Relaxed structures from a DFT study of the gas-phase protolysis TaH3F2 + H2 → TaH4F + HF

They can include metastable forms and fragments. Learned potentials proposed many of the starting structures.

The reactants' complex (2 F, 5 H and 1 Ta atoms, singlet), relaxed in ωB97X-D3(BJ):
8
pbc="F F F"
Ta -0.169 0.077 -0.411
F -1.284 1.254 0.507
F 1.628 0.134 -0.895
H -0.815 0.392 -2.006
H -1.022 -1.24 -1.129
H -0.285 -1.4 0.528
H 1.077 0.752 1.626
H 0.87 0.029 1.78
